Crystal & Space group & Functional & Remark & Mean atomic volume [Å³ per atom] \\
\hline
NaInSTe & I212121 & PET-OMat-S (machine-learned potential) & doubtful: it relaxed to a cell whose proportions differ from the given one's by over 8% & 32.7 \\